{"compound": "W-decorated Σ27 (115)[1-10] STGB in face-centered cubic Cu", "system": "Cu-site substitution, solute areal density 1.0 nm⁻²", "method": "r²SCAN", "remark": "may depend on the cell's size", "shortest W-Cu distance [Å]": 2.55, "Bader charge of the W solute [e]": 0.58, "expansion normal to the boundary, relative to the clean one [Å]": 0.02}